Calculated properties

| crystal | system | method | remark | electronic free energy relative to AbA BcB stacking at a hole density of 3×10¹³ cm⁻² [meV per unit cell] | electronic free energy relative to AbA BcB stacking at a hole density of 1×10¹³ cm⁻² [meV per unit cell] | electronic free energy relative to AbA BcB stacking at a hole density of 0.3×10¹³ cm⁻² [meV per unit cell] | electronic free energy relative to AbA BcB stacking with no carriers [meV per unit cell] | electronic free energy vs. AbA BcB stacking at 0.3×10¹³ e⁻/cm² [meV per unit cell] | electronic free energy vs. AbA BcB stacking at 1×10¹³ e⁻/cm² [meV per unit cell] |
|---|---|---|---|---|---|---|---|---|---|
| parallel bilayer of WS2 on MoS2 midway between AbA BcB and AbA CaC stacking | anions in capital letters, lowest plane first, strained to remove the lattice mismatch, gate-doped equally from both sides, carrier distribution at 300 K, atoms not allowed to move | rev-vdW-DF2 with spin-orbit coupling | not checked against measurements | 16.35 | 15.68 | 15.38 | 15.24 | 15.30 | 15.40 |